AlWC₂ (No. 187) by PET-OMat-S (machine-learned potential) → E_f 0.2 eV per atom